Simulation summary

Q: What does HSE06 hybrid DFT give for Pt on the Mg site in rock-salt magnesia (charge -1, spin 1/2, about D4h symmetry, nucleus: Mg with 6 O at 2.09 to 2.13 Å, 2.95 Å from the atom with the most spin, mean of 4 alike)?
A: The C_Q(²⁵Mg) is -1.56 MHz, the EFG asymmetry parameter η is 0.68 and the N↑ − N↓ in the atom's Voronoi cell is -0.002 electrons.